Simulation summary

amorphous In-Zn-O with In:Zn = 1:5, Zn atom (bonded to 4 O; 2.37 Å from the defect) at interstitial H (charge +1; as a hydroxyl; nearest metals Zn at 2.4 Å, Zn at 2.4 Å, Zn at 2.6 Å, Zn at 2.6 Å and In at 2.7 Å) by DFT (r2SCAN) (remark: not checked against measurements; a learned potential made the glass; without the cell's charged background, about 0.2 eV higher per unit of positive charge; with the core hole its sign may differ) => initial-state Zn 1s binding-energy shift (relative to its element's mean in the defect-free film) -0.10 eV, initial-state Zn 1s binding-energy shift (relative to the same atom without the defect) 0.15 eV
amorphous Ga-Zn oxide (Ga:Zn = 5:1), O atom (bonded to 2 Ga and 1 Zn; 3.01 Å from the defect) at an O vacancy (charge +2; the missing O was bonded to 2 Ga and 1 Zn; nearest metals Ga at 1.8 Å, Zn at 2.4 Å, Ga at 2.5 Å, Ga at 3.2 Å and Ga at 3.5 Å) by LAK on r²SCAN geometries (remark: such values missed their lab check; a learned potential made the glass) => quadrupole coupling C_Q of ¹⁷O -5.46 MHz
amorphous Ga-Zn-O with Ga:Zn = 1:2, Zn atom (neighbours O at 1.90, 1.96 and 2.09 Å; nearest metal Ga at 2.57 Å; 1.41 Å from the defect) at an O vacancy (charge +1; the missing O was bonded to 2 Ga and 1 Zn; nearest metals Zn at 1.4 Å, Ga at 2.1 Å, Ga at 2.5 Å, Ga at 2.7 Å and Ga at 3.3 Å) by DFT (r2SCAN) (remark: not checked against measurements; a learned potential made the glass; the isotropic part lacks core polarization; this form is never the stable one in HSE06) => isotropic ⁶⁷Zn hyperfine coupling 109 MHz, principal ⁶⁷Zn hyperfine value (smallest in size) 95.0 MHz, principal ⁶⁷Zn hyperfine value (middle in size) 106 MHz, principal ⁶⁷Zn hyperfine value (largest in size) 125 MHz
extra F atom at an interstitial site near the amorphous Al2O3/amorphous InGaZn4O7 interface, host: amorphous InGaZn4O7, depth from interface 1: 7.0 Å, coordination at charge +1: 1 In + 1 Zn, at charge -1: 1 In + 1 Zn by HISS (remark: one site in one model; a metastable level in HSE06; involves a charge at which the stack's own anions bond to each other; the same calculation in HSE06 missed its lab check) => transition level above valence band of amorphous InGaZn4O7 (+1/0) 2.23 eV
gaseous RhBr2, name: rhodium dibromide by binary-encounter-Bethe (BEB) theory on Hartree-Fock orbitals with an ωB97M-V threshold (remark: not checked against measurements) => total electron-impact ionization cross section at 10 eV 0.00589 Å²
near-interfacial silicon vacancy in a SiO2/Si0.75Ge0.25 heterostructure ((110) orientation, Si0.75Ge0.25 strained in plane to match silicon), 2.6 Å into Si0.75Ge0.25 from interface 2, local environment 2 Ge + 2 Si by TASK (remark: one site in one model; includes a wider rearrangement of the stack; the same calculation in HSE06 missed its lab check) => effective correlation energy U (charge -1) 0.58 eV
gas-phase proton-transfer reaction PtClF(CO)2 + HF → PtF2(CO)2 + HCl by ωB97X-D3(BJ) => activation entropy at 298 K and 1 bar (from separated reactants, singlet path) -142.9 J/(mol K), zero-point contribution to the activation enthalpy (from separated reactants, singlet path) -1.6 kJ/mol
slab model of the orthorhombic Pca21 Hf0.5Zr0.5O2 (101) surface (free-standing, 8 cation layers), Ps along c, interleaved Hf and Zr atomic layers, H⁺(ads) on the negative surface and OH⁻(ads) on the positive, 1 each per 37 Å² cell by one-shot HSE06 on r²SCAN+rVV10 orbitals and geometries (remark: not checked against measurements; the bare film is only metastable) => energy change from the bare film (per pair of charges put on the faces, taking up H2O, negative if favorable) -2.780 eV
a single Co adatom on Ta(110) with Si in a quarter of its top layer by DFT (PBEsol) (remark: not checked against measurements; the adatom is metastable, as it's lower once it enters or rearranges the surface; probably depends on the cell's size; the added element's arrangement is assumed) => hopping diffusion barrier in the easiest direction 1.272 eV, barrier for exchange with a surface atom 0.501 eV
the reaction Al(C2H5)3* → Al(C2H5)2* + C2H5* on Al-terminated Al3Ti(110) precovered with 7.1 Br per nm², 1.4 nm² cell by harmonic transition-state theory on rev-vdW-DF2 (remark: this method missed its lab check on clean surfaces' barriers; the surface itself rearranges; the layer has a lower arrangement that the search missed; the search may have missed a lower arrangement of the layer; may include a further rebuilding of the surface; only an estimate, as no saddle converged; may be too fast, as any rise to the separated fragments isn't counted) => log10 of the forward rate constant in s⁻¹ (200 °C) -3.8, log10 of the forward rate constant in s⁻¹ (300 °C) -1.3, log10 of the forward rate constant in s⁻¹ (400 °C) 0.6
gaseous GeH2(SiH3), name: dihydrido(silyl)germanium by G0W0@ωB97X-D3(BJ)//ωB97X-D3(BJ) (remark: not checked against measurements) => binding energy of occupied level 1 (counted from the highest, with levels of like energy grouped) 8.3 eV, binding energy of occupied level 2 (counted from the highest, with levels of like energy grouped) 10.8 eV, binding energy of occupied level 3 (counted from the highest, with levels of like energy grouped) 11.1 eV, binding energy of occupied level 4 (counted from the highest, with levels of like energy grouped) 12.2 eV, binding energy of occupied level 5 (counted from the highest, with levels of like energy grouped) 12.8 eV, binding energy of occupied level 6 (counted from the highest, with levels of like energy grouped) 13.0 eV
rocksalt MgO, titanium–boron defect pair (Ti_Mg–B_Mg), charge +2, spin 1/2, about C1 symmetry, nucleus: Ti with 6 O at 1.97 to 2.15 Å, part of the defect and with the most spin by DD-PBE0 on HSE06 geometries (remark: transition-metal guests' couplings missed their lab check; the orbital term is left out, and may be large) => axial ⁴⁷Ti hyperfine coupling b (A∥ = a + 2b) 17.9 MHz
Mo-N bond breaking by aqueous H3PO4 etchant on surface-oxidized Mo nitride (surface cluster model MoO2(OH)-NHMoO2OH), with 3 extra explicit water molecules and 1 M etchant, route where the new group first attaches to the metal by ωB97M-V/C-PCM//B3LYP-D4 (remark: this method missed its lab check; the change with temperature is unreliable; rough, as its top isn't a saddle; the metal has fewer neighbors than in many solids, so may react far more easily than its film; the metal may hold too few waters; ωB97M-V's barriers on metals are below measured ones; forms with a further bridge, which can be much lower, were left out) => log10 of the Eyring rate per bond in s⁻¹ (80 °C, 1 mol/L of etchant) 8.0, log10 of the Eyring rate per bond in s⁻¹ (160 °C, 1 mol/L of etchant) 9.2
2H-WSe2:O (P63/mmc, 6.25% Se-site substitution, [O] = 2.0×10²¹ cm⁻³), ordered uncharged dopants in a bulk layered crystal, r2SCAN+rVV10-optimized lattice of the undoped material, spin-orbit effects ignored by TASK on r²SCAN+rVV10 geometries (remark: not checked against measurements) => calculated band gap of the undoped host 1.395 eV
clean (100) surface of CoO, reaction CoCl2(PMe3)2* + 2 H* (on O) → Co vacancy holding 2 H + CoCl2(PMe3)2(g) at a top Co atom (originally bonded to 5 O), 1.42 nm^2 surface supercell by HSE06-D3(BJ)//r²SCAN+rVV10 (remark: not checked against measurements; a structure isn't fully relaxed; another spin state is close in energy) => desorption energy of the etch product 2.48 eV
amorphous multicomponent oxide with In, Ga and Zn cations in a mole ratio of 3:1:1, O atom (bonded to 2 In and 1 Zn; 2.64 Å from the defect) at an O vacancy with one H 3.4 Å away (charge -1; as H on metal; the missing O was bonded to 2 In, 1 Ga and 1 Zn; the metals nearest to the vacant site are In at 1.9 Å, In at 1.9 Å, In at 2.5 Å, Zn at 2.5 Å and Ga at 3.3 Å) by DFT (r2SCAN) (remark: such values missed their lab check; a learned potential made the glass; metals trap two of the electrons, and in HSE06 such forms are almost never as stable as charge +1) => quadrupole coupling C_Q of ¹⁷O 4.53 MHz, field-gradient asymmetry η 0.49
CH4 adsorbed on bare Si(111), with adatoms and rest atoms (2×2), associative (non-dissociative) adsorption at 0.65 nm⁻² by HSE06-D3//r²SCAN+rVV10 (remark: the same calculation in r2SCAN+rVV10 missed its lab check) => adsorption energy (negative if bound) -0.23 eV
reaction Hf(NH2)Cp2Cl2* → Hf(NH2)Cp2Cl* + Cl* on Hf/N-terminated HfN(100) by harmonic transition-state theory on r²SCAN+rVV10//rev-vdW-DF2 (remark: the same calculation in rev-vdW-DF2 missed its lab check on barriers; an adsorbate's ring lies on the surface, and has nearly left its metal) => log10 of the forward rate constant in s⁻¹ (200 °C) 7.0, log10 of the forward rate constant in s⁻¹ (300 °C) 8.0, log10 of the forward rate constant in s⁻¹ (400 °C) 8.7
amorphous LaAlO3, reaction Al-O + CH3OH → Al-OCH3 + H-O of one molecule with one Al-O bond, at one 1.75 Å bond picked as typical, with the attacked Al bonded to 4 O, and the leaving O to 2 Al and 2 La at angles of 85°, 121° and 126° to the bond by r²SCAN+rVV10 (remark: a learned potential made the glass; other bonds change too; the attacked bond doesn't fully break; a higher saddle may lie on the way) => zero-point correction to the transition-state energy (relative to the free gas and the empty glass) 0.11 eV
TiN(100) with 2 O substituted for each N at 5.6 per nm², from the bare surface, recoil ejection of O from the surface, O atom 2.09 Å below the topmost atom, with 4 O-Ti bonds to the surface, recoil along the outward surface normal, 0.71 nm² cell, 0 K by DFT (r2SCAN) => mean length of its O-Ti bonds to the surface (before the kick) 2.09 Å, Bader charge of the kicked O (before the kick) -1.31 e, mean Bader charge of the Ti bonded to it (before the kick) 1.81 e
Ta2C [#164], chromium at the tantalum position (Cr_Ta), chemical-potential range limited by precipitation of the pure elements or by vacancies forming spontaneously, without other compounds as competing phases by RPBE on r²SCAN geometries (remark: not checked against measurements) => solution energy (Ta-rich, Cr from bulk Cr) 1.44 eV, solution energy (C-rich, Cr from bulk Cr) 0.45 eV
α-cristobalite SiO2(101) with 4.9 single Si-OH groups per nm², reaction O-H* + CrO2Cl2 → O-CrO2Cl* + HCl (first ligand exchange), periodic surface cell, 1.63 nm² by r²SCAN+rVV10 => H-Cl distance at the transition state (a bond that the reaction forms) 1.80 Å, Cr-O distance at the transition state (a bond that the reaction forms) 1.90 Å, O-H distance at the transition state (a bond that the reaction breaks) 1.05 Å, Cr-Cl distance at the transition state (a bond that the reaction breaks) 2.86 Å, lower bound on the transition state's imaginary frequency 75 cm-1
reaction HOCl + SiH(GeH3)3 → HCl + Si(OH)(GeH3)3 in aqueous solution, solutes in molecular (undissociated) form, 1 M in pure water, implicit solvation only by ωB97M-V/C-PCM//B3LYP-D4 (remark: checked against only a few measurements) => Gibbs energy of reaction at 25 °C -312.5 kJ/mol
MgZnO2 (Pmc21) with Ta on 6.25% of the Mg sites (1.3×10²¹ cm⁻³), ordered alloy, periodic array of neutral dopants, at the undoped r2SCAN lattice, lowest competing form, site symmetry 1 by DFT (r2SCAN) (remark: not checked against measurements) => energy relative to the preferred form with site symmetry 1 0.05 eV, mean nearest-neighbor distance of Ta 2.005 Å, shortest nearest-neighbor distance of Ta 1.894 Å, longest nearest-neighbor distance of Ta 2.137 Å, displacement of Ta from the lattice site 0.30 Å, magnetic moment per dopant 1 μB
the transition state of the gas-phase protolysis SiH(CH3)3 + H2 → SiH2(CH3)2 + CH4, singlet path by ωB97X-D3(BJ) => H-C distance (forming bond) 1.35 Å, H-C Mayer bond order (forming bond) 0.38
Au at an Ru site in a-Ru46W28N26, averaged over the different sites by PBEsol on r²SCAN geometries (remark: not checked against measurements; a learned potential made the glass; only 1 site gave a value; sites were chosen for an easy hop of the host's atom) => binding energy to a neighbouring Ru vacancy (positive if they attract) 0.68 eV, barrier to hop into a neighbouring Ru vacancy 0.40 eV
a free-standing (101) film of 6 cation layers cut from rutile (P42/mnm) GeO2, 2×1 cell, with 2 × (O added as a peroxide) on each face per 46 Å² cell by r²SCAN+rVV10 (remark: not checked against measurements; the k-mesh can miss a band edge) => electron affinity (from the bulk band edge, mean of both faces) 6.62 eV
clean Cu(100) single-crystal surface, ordered monolayer of the alcohol C10H5F17O (R-OH → RO* + ½ H2, R = 1H,1H,2H,2H-perfluorodecyl), packing density 2.63 molecules/nm², 1 per supercell by r²SCAN+rVV10 on rev-vdW-DF2 geometries (remark: not checked against measurements) => reaction energy per molecule (from the uncoated surface and the gas, negative if favourable) -1.47 eV, work function of the uncoated surface 4.66 eV
cubic BAs [#216], sulfur interstitial (S_i), ground-state configuration along the migration path by hybrid DFT (HSE06) (remark: not checked against measurements) => relaxation volume (charge 0) 22.1 Å³
amorphous In-Zn-O with In:Zn = 5:1, Zn atom (bonded to 5 O; 3.96 Å from the defect) at an O vacancy holding two H (charge +2; as one H on metal and a hydroxyl; the missing O was bonded to 3 In; nearest metals In at 2.0 Å, In at 2.1 Å, In at 2.3 Å, Zn at 3.4 Å and In at 3.6 Å) by HSE06 on r²SCAN geometries (remark: such values missed their lab check; a learned potential made the glass; the sign means little, as η is near 1) => quadrupole coupling C_Q of ⁶⁷Zn 20.1 MHz
α-Al2O3(0001) bearing 15.3 bridging OH per nm² (hydroxylated), reaction O-H* + TiF4 → O-TiF3* + HF (first ligand exchange), slab area 1.37 nm² per cell by r²SCAN+rVV10 => H-F distance at the transition state (a bond that the reaction forms) 1.17 Å, Ti-O distance at the transition state (a bond that the reaction forms) 2.10 Å, O-H distance at the transition state (a bond that the reaction breaks) 1.16 Å, Ti-F distance at the transition state (a bond that the reaction breaks) 2.21 Å, lower bound on the transition state's imaginary frequency 205 cm-1
amorphous In-Zn oxide (In:Zn = 1:2), O atom (bonded to 2 In and 1 Zn; 3.71 Å from the defect) at an O vacancy holding one H (charge -1; as H on metal; the missing O was bonded to 1 In and 3 Zn; nearest metals Zn at 1.9 Å, Zn at 2.1 Å, In at 2.3 Å, Zn at 2.4 Å and Zn at 2.8 Å) by DFT (r2SCAN) (remark: not checked against measurements; a learned potential made the glass; it may ionize in a larger cell; metals trap two of the electrons, and in HSE06 such forms are almost never as stable as charge +1; without the cell's charged background, about 0.2 eV higher per unit of positive charge; with the core hole its sign may differ) => initial-state O 1s binding-energy shift (relative to its element's mean in the defect-free film) -0.90 eV, initial-state O 1s binding-energy shift (relative to the same atom without the defect) -0.27 eV